First-principles data

DFT-r2SCAN predicts that LuO14Ti4Y3 (No. 15) has a bulk modulus of 204 GPa.
DFT-r2SCAN gives Ru7Nb3O20 (Pmmn) a bulk modulus of 239 GPa.